Formula  Space group  Case  Theory  Remark  Result  measured
Cs2NbI6  Fm-3m  +1.2% biaxial strain in the (110) plane  PET-OMAD-S (machine-learned potential)  -  V/N 40.9 Å³ per atom  -
cubic perovskite SnSrO3  -  +3% (111) biaxial strain, out-of-plane dimension fixed  rigid-ion Morse (force field)  -  elastic strain energy 25.75 meV atom⁻¹; mean in-plane normal stress in the tension-positive convention 9.525 GPa  -
Pd3Te2  Cmcm  -  PBEsol+DMFT  -  largest paramagnetic-state d-shell local moment at long times 0.032 μ_B; max. instantaneous d moment 0.735 μ_B; quasiparticle mass renormalization 1.040  -
B7NP6  I-4m2  -  PET-OMat-S (machine-learned potential)  -  lowest zone-centre optic mode frequency (negative when imaginary) 34.05 1/cm  -
ZrSeTe  I212121  +0.5% uniaxial strain along [010]  evGW0@r²SCAN  -  optical absorption threshold at 10 per micron 2.835 eV; power reflection coefficient at 589 nm 21.64 %; refractive index n (λ = 589 nm) 2.740; imaginary part of the refractive index at 589 nm 0.000; refractive index n (λ = 193 nm) 1.462; imaginary part of the refractive index at 193 nm 1.522  -
Zn2SnCdO4  P2/m  -  DFT (PBEsol)  -  V/N 12.0 Å³ per atom  -
In5GaN5As  Cm  -2% biaxial strain in the (001) plane  PET-MAD-S 1.6 (machine-learned potential)  -  elastic strain energy 7.849 meV atom⁻¹; mean in-plane normal stress in the tension-positive convention -3.926 GPa  -
SnPt6Ta  P4/mmm  -  TM  -  density of states within about 0.2 eV of the Fermi energy 0.516 states/eV per atom  -
Zr2Hf2Se7Te  Pm  +1.5% [100] uniaxial strain  B3PW91  -  calculated bandgap 0.88 eV  -
BiSbSe2Te  P3m1  -  vdW-DF3-opt2  -  conduction-band effective mass 0.19 m0  -
FeCe2Ge4  Amm2  +1% [100] uniaxial strain  DFT (PBEsol)  -  lattice constant a 4.160 Å; lattice constant b 4.167 Å; cell length c 15.79 Å; ρ 7.604 g/cm^3; mean nearest-neighbour distance 2.570 Å; minimum distance from Fe to its nearest neighbors 2.300 Å  -
BaMgAu2Zn  F222  I-4m2 order  PET-OMat-S (machine-learned potential)  -  V/N 24.7 Å³ per atom  -
Au7Co  Fm-3m  -  hybrid DFT (HSE06)  not the ground state  density of states within about 0.2 eV of the Fermi energy 0.270 states/eV per atom; near-E_F spin polarization 0.03 %; largest local magnetic moment (spin contribution) 2.112 μ_B  -
CF4  C2/c  -  rVV10  doubtful  direction-averaged hole mass m_h (harmonic mean) 7.862 m0  -
NiMo2  I4/mcm  under biaxial strain of +0.8% in the (001) plane  DFT (PBEsol)  -  V/N 13.8 Å³ per atom  -
Li2InNiF8  Cmmm  -  rev-vdW-DF2  doubtful  conduction-band effective mass 3.13 m0  -
NiGe3S4  Pmmm  -  DFT (PBEsol)  -  ρ 4.985 g/cm^3; mean nearest-neighbour distance 2.493 Å; lattice constant a 3.612 Å; lattice constant b 5.149 Å; cell length c 7.250 Å; average Ni-site bond length (6 nearest neighbors) 2.463 Å  -
VRuCoIn  P4mm  -  DFT (LDA)  -  density of states within about 0.2 eV of the Fermi energy 1.016 states/eV per atom; average Fermi velocity 1.293 10⁵ m/s; near-E_F spin polarization 26.65 %; largest local magnetic moment (spin contribution) 0.748 μ_B  -
ZnCu2CdSc4  R-3m  under biaxial strain of +0.75% in the (0001) plane  HSEsol+SOC  -  density of states within about 0.2 eV of the Fermi energy 0.562 states/eV per atom; elastic strain energy 1.268 meV atom⁻¹; mean in-plane normal stress in the tension-positive convention 1.420 GPa  -
IrInF6  R-3  -  mBEEF  doubtful  direction-averaged hole mass m_h (harmonic mean) 7.324 m0  -
Mg4Zn3O7  R-3m  R-3m order with 29% unlike pairs  rigid-ion Morse (force field)  -  energy per atom referenced to the R-3m-ordered phase with 14% unlike pairs -0.136 meV atom⁻¹  -
NpSn3  Pm-3m  -  OFR2  -  density of states within about 0.4 eV of the Fermi energy 1.401 states/eV per atom; largest local magnetic moment (spin contribution) 3.876 μ_B  ordered moment 0.28 μB (for Np)
Cu3V4InO12  Im-3  -  DFT (r2SCAN)  -  density of states within about 0.4 eV of the Fermi energy 0.333 states/eV per atom; near-E_F spin polarization 98.21 %; G_Hill 95.29 GPa; VRH Young's modulus 252.4 GPa; second-order elastic constant C11 386.5 GPa; second-order elastic constant C12 165.9 GPa  -
FeMnGe2  P4/mmm  lattice parameters set to MnFeSi2 values  OFR2  -  magnetic moment 0.13 μB/atom  -
In2CaAs2  P6_3/mmc  -  DFT (PBEsol)  -  V/N 26.3 Å³ per atom  -
Mn3P  I-4  +0.8% [001] uniaxial strain  DFT (PBEsol)  -  avg. transverse strain ε_T -0.231 %  -
Al5Ag3  Cm  under biaxial strain of -2% in the (001) plane  DFT (r2SCAN)  -  lattice constant a 17.55 Å; lattice constant b 2.864 Å; cell length c 5.112 Å; ρ 5.955 g/cm^3; mean nearest-neighbour distance 2.711 Å; minimum distance from Ag to its nearest neighbors 2.687 Å  -
MnFe5CoGe  P2/m  +3% biaxial strain in the (100) plane, other dimensions held  hybrid DFT (HSE06)  -  density of states within about 0.4 eV of the Fermi energy 0.375 states/eV per atom; near-E_F spin polarization -44.81 %; largest local magnetic moment (spin contribution) 3.793 μ_B  -
montroydite (HgO)  Pnma  -  rev-vdW-DF2  without LO-TO splitting  highest phonon wavenumber at q = 0 (without LO–TO splitting) 550 1/cm  -
InGa2Al3As6  P3m1  -0.8% uniaxial strain along [11-20]  DD-r²SCANH  -  calculated lowest direct bandgap 1.401 eV  -
Zn2GeSn3O6  Cm  -  hybrid DFT (HSE06)  -  average Zn-site bond length (4 nearest neighbors) 2.115 Å  -
Mo3Cr2  P4/mmm  +2.4% uniaxial strain along [001]  MN12-SX  -  density of states within about 0.2 eV of the Fermi energy 0.242 states/eV per atom  -